Computed values

Task: estimate the PBE+D3(BJ) result for AuBr (P42/ncm) (remark: without LO-TO splitting).
Answer: highest-frequency Γ mode without LO–TO splitting 240 cm-1